First-principles data

At the PET-OMAD-S (machine-learned potential) level, rhombohedral CdInAsS [No. 160] shows a formation energy per atom of -0.40 eV per atom.
According to HSE06 hybrid DFT, rhombohedral Hf₃Al₂B₄ [No. 155] (uniaxial strain ε = -0.8% along [11̄00]) has a calculated bandgap of 0.00 eV.
At the HSE12s level, tetragonal LaNi₂Si₂ [No. 139] shows a density of states within about 0.4 eV of the Fermi energy of 0.516 states/eV per atom.
According to r2SCAN+D3(BJ), SbSeI [P63mc] has a directional harmonic mean hole mass ⟨1/mh*⟩⁻¹ of 0.855 m_e.